In experiments on Cu (Fm-3m), the work function is 4.4 eV (clean surface).
Q: What does RPBE on rescaled PBEsol geometries give for the (331) face of copper (space group Fm-3m) (unreconstructed (111) vicinal) (remark: not checked against measurements)?
A: The work function is 4.2 eV.

Q: What does HSE06 on r2SCAN geometries give for an extra Sn atom in organosilicate glass (SiCOH) with two methyl groups to three Si (charge 0, mean over cells) (remark: not checked against measurements; the glass is a bond-switching model)?
A: The barrier to migrate 10 Å from its lowest site is 2.24 eV.

Q: What does r2SCAN+rVV10 give for one Zn atom on free-standing monolayer 1T-PtS2 with two S vacancies, one in each face and as close as they can be (at the transition state for passing through) (remark: the spin state depends on the k-mesh)?
A: The Hirshfeld moment of Zn is 0.01 μB and the net spin moment is 0 μB.

Q: What does ωB97M-V//ωB97X-D3(BJ) give for gaseous CoH(OH)(CO)2(NO) (remark: spin-contaminated)?
A: The ground-state spin multiplicity is 1.

Task: estimate the HISS result for N on Si's site with added H near the interface of pseudomorphic Si0.75Ge0.25 on Si(001) (d_int = 3.7 Å (in Si, from interface #1)) (remark: one site in one model; not checked against measurements).
Answer: binding energy (positive if bound) relative to a free H atom (charge 0 before and after) 3.01 eV, binding energy (positive if bound) relative to a free H atom (Fermi level at the VBM of Si0.75Ge0.25) 2.82 eV, binding energy (positive if bound) relative to a free H atom (Fermi level at mid-gap of Si0.75Ge0.25) 3.01 eV and binding energy (positive if bound) relative to a free H atom (Fermi level at the CBM of Si0.75Ge0.25) 2.75 eV

Q: What does ωB97M-V//r2SCAN+rVV10 give for the reaction NH3(g) → NH2* + H* (dissociative adsorption) at the two atoms of one dimer (bare Ge and bare Ge) on otherwise H-covered Si(001)-2×1 (2.36 nm² cell) (remark: r2SCAN+rVV10 missed its lab check on barriers)?
A: The activation barrier (from the adsorbed state) is 1.41 eV, the transition-state energy (relative to the separated reactants) is 0.19 eV and the reverse barrier is 1.53 eV.

Q: What does rev-vdW-DF2 give for solid Nb(acac)(OMe)4 (molecular crystal, space group Pbca, 8 formula units per primitive cell, hypothetical packing copied from the Ta analogue) (remark: this method missed its lab check on differences between like compounds; this functional's sublimation energies depend on the pseudopotentials)?
A: The static sublimation energy (no vibrations) is 124.7 kJ/mol, the sublimation enthalpy at 298 K (estimated as the static energy minus 2RT) is 119.7 kJ/mol, the energy to separate the crystal into unrelaxed molecules is 130.9 kJ/mol and the energy change of a free molecule on relaxing from its shape in the crystal is -6.2 kJ/mol.

Q: What does optB88-vdW//r2SCAN+rVV10 give for the reaction tBuCOOH → C5H10O2(CH3)* (in which the surface's Si-C bond parts, with what it took from the surface in brackets; tBuCOOH = pivalic acid) on SiOCH model surface of methylated a-SiO2 (2.8 Si-CH3/nm², 1.4 OH/nm²) (cell footprint 1.45 nm²) (remark: not checked against measurements; one patch of a glass that a learned potential made; the slab may have a lower form)?
A: The reaction energy (from the separated reactants to the adsorbed products) is -0.87 eV.

Q: What does rev-vdW-DF2 on r2SCAN+rVV10 geometries give for one He atom in HfAl2O5 with an amorphous structure (lowest-energy site in one cell, centered 2.37 Å from the nearest atom of the pristine glass, shortest contact He–O 2.41 Å) (remark: not checked against measurements; a learned potential made the glass)?
A: The solution energy (from the free gas, negative if bound) is 0.34 eV.

Q: What does r2SCAN on PBEsol geometries give for randomly distributed Al_Hf substitutional defects in hafnium(III) nitride (space group Fm-3m) (concentration 12% on the hafnium sublattice, 5.8 per 100 sites overall)?
A: The rough share of the projected density of states at the Fermi level (on Hf) is 82 %, the rough share of the projected density of states at the Fermi level (on N) is 17 % and the rough share of the projected density of states at the Fermi level (on Al) is 1 %.

Q: What does r2SCAN+rVV10 give for the reaction HfCl4 → HfCl3* + Cl* at a full inhibitor layer of trimethoxy(propyl)silane (bound by Si(nPr)(OMe)3 → SiC6H15O3* + ½ H2; 1.9 per nm²) on clean (0001) facet of Ru (cell footprint 1.57 nm²) (remark: not checked against measurements; from a constrained structure, not a true saddle; the inhibitors move aside, over an unknown barrier; the top may be a constrained point on the way into the layer)?
A: The transition-state energy (relative to the separated reactants) is -0.35 eV and the shift of the transition-state energy by the inhibitor (inhibited less uninhibited surface, each at its best site) is 2.46 eV.

Task: estimate the DLPNO-CCSD(T)/CBS//B3LYP-D4 plus ωB97M-V/SMD solvation result for the aqueous oxidation of the Si-Si bond of SiH2(OH)-SiH2BH3⁻ (a cluster model of boron-doped silicon) by HO2⁻ (3 further explicit waters, etchant at 1 mol/L, multistep oxidation) (remark: this method missed its lab check; the change with temperature is unreliable; continuum solvation is poor at so high a charge).
Answer: log10 of the Eyring rate per bond in s⁻¹ (80 °C, 1 mol/L of etchant) 5.1

Q: What does DD-r2SCAN give for interstitial C (C_i) in α-aluminum(III) oxide (space group R-3c) (μ_tot(q = -1) = 1 μB, μ_tot(q = -2) = 0 μB) (remark: such values missed their lab check)?
A: The emission width at 0 K (electron capture at charge -1) is 0.70 eV and the emission width at 0 K (hole capture at charge -2) is 0.68 eV.

Task: estimate the r2SCAN-D4//PBE0-D3(BJ) result for the gas-phase reaction AlH2Br → AlH + HBr (remark: the same calculation in ωB97M-V missed its lab check).
Answer: reaction enthalpy at 298 K 296.2 kJ/mol

Q: What does rev-vdW-DF2 give for atomic I adlayer on Si-terminated Mo3Si(110) (1.35 nm² of surface per periodic cell)?
A: The work function (7.4 per nm²) is 5.05 eV and the mean Bader charge per adsorbate (7.4 per nm²) is -0.30 e.

Task: estimate the r2SCAN+rVV10 result for a single Mo adatom at a close-packed step on Mo(110) with Co in every other edge site (remark: this method missed its lab check on barriers; the added element's arrangement is assumed).
Answer: hopping barrier on the upper terrace 0.683 eV, hopping barrier along the step's foot 0.726 eV, barrier for descending the step by exchange, from its upper edge 0.346 eV and Ehrlich-Schwoebel barrier by exchange (descent saddle less terrace saddle) 0.282 eV

Task: estimate the rev-vdW-DF2 result for Br in place of one Ir atom 2.2 Å below the Ir(111) surface (remark: this method missed its lab check on pure metals).
Answer: substitution energy (Br taken from gaseous HBr minus ½ H2, Ir returned to solid Ir) 4.31 eV and segregation energy (from the like site 4.4 Å deep, negative if this site is favored) -0.36 eV

Task: estimate the PBE0-D3(BJ)//ωB97X-D3(BJ) result for the process e⁻ + CH3CCl3 → CCl3CH2⁻ + H (DEA, gas phase, product anion as loosely associated fragments) (parent molecule: 1,1,1-trichloroethane) (remark: not checked against measurements).
Answer: thermochemical threshold energy at 0 K 0.91 eV

Task: estimate the r²SCAN result for a suspended (111)-oriented film, 0.78 nm in thickness, of ruthenium monoaluminide (space group Pm-3m) (9-atomic-layer slab, Al termination on both surfaces, ordered Cl overlayer adsorbed on the upper one at a coverage of 6.5 atoms/nm²).
Answer: height of Cl above the film's highest atom 1.67 Å, shortest distance from adsorbed Cl to Al 2.24 Å and shortest distance from adsorbed Cl to Ru 2.53 Å

Task: estimate the B2GP-PLYP-D3(BJ)//ωB97X-D3(BJ) result for the gas-phase dissociative electron attachment e⁻ + GeMe3(OSiMe3) → GeMe2(OSiMe3) + CH3⁻ (remark: not checked against measurements).
Answer: thermochemical threshold energy at 0 K 3.45 eV

Task: estimate the transition-state theory on HSE06-D3(BJ)//r2SCAN+rVV10 with a CCSD(T) cluster correction result for the etch step (*Si)SiF3 + HF(g) + H2O(g) → *SiH + H2O(g) + SiF4(g) (HF breaking the last Si-Si back bond, with H2O as the proton's relay) on (111)-oriented silicon in which every top surface atom carries one H atom (computational cell spanning 1.15 nm² in the surface plane) (remark: r2SCAN+rVV10 missed its lab check on barriers; a lower path may exist).
Answer: log10 of the rate constant of crossing the barrier in s⁻¹ (from the adsorbed state, 25 °C) -19.1, log10 of the rate constant of crossing the barrier in s⁻¹ (from the adsorbed state, 250 °C) -6.4 and log10 of the rate constant of crossing the barrier in s⁻¹ (from the adsorbed state, 600 °C) 0.3

Q: What does HSE06 (partly with r2SCAN force constants) + T-matrix give for interstitial Cu (Cu_i) in diamond-cubic germanium (space group Fd-3m) (charge state +1) (remark: not checked against measurements; rough, as an atom is too loosely held to be harmonic; rough, as it relaxed to another structure than r2SCAN's; that move may be an artifact of one k-point)?
A: The resonant phonon-scattering frequency is 1.4 THz.

Task: estimate the transition-state theory on optB88-vdW//r2SCAN+rVV10 result for the reaction [CH3O]* + Ru(dmbd)(CO)3 → [CH3O]Ru(dmbd)(CO)2* + CO (Ru(dmbd)(CO)3 = tricarbonyl(2,3-dimethylbutadiene)ruthenium) at a full inhibitor layer of trimethoxy(propyl)silane (bound by Si(nPr)(OMe)3 → SiC5H13O2* + CH3O*; 1.7 per nm²), less one molecule per cell, on bare TiN(100) surface (1.78 nm² supercell, gas pressure 10 Pa) (remark: not checked against measurements; from a constrained structure, not a true saddle; its electronic state is in doubt; the constraint may raise the top; with estimated vibrations).
Answer: log10 of the rate constant of the reaction from the adsorbed state in s⁻¹ (250 °C) -11.0

Task: estimate the r2SCAN-D4//ωB97X-D3(BJ) result for the SiHFCl⁻ + F dissociation channel of electron attachment to an isolated SiHF2Cl molecule (remark: not checked against measurements).
Answer: thermochemical threshold energy at 0 K 4.80 eV